Computed values

When the initial uptake of MoCl5 with no inhibitor on bare Mo(110) versus α-cristobalite SiO2(101) with 4.9 single silanols per nm² (p_precursor = 10 Pa) is calculated with transition-state theory on rev-vdW-DF2//r²SCAN+rVV10 (no better than guessing on published processes) (remark: this method missed its lab check on sticking probabilities; first steps on ideal surfaces, not a film's selectivity; this approach missed its lab check on selectivity; uptake on Mo(110) may be too high; uptake on hydroxylated cristobalite may be too high), the log10 of the uptake rate on Mo(110) over that on hydroxylated cristobalite (250 °C) is 0.0, the log10 of the uptake rate on Mo(110) over that on hydroxylated cristobalite (400 °C) is 0.2 and the log10 of the uptake rate on Mo(110) over that on hydroxylated cristobalite (550 °C) is 0.8.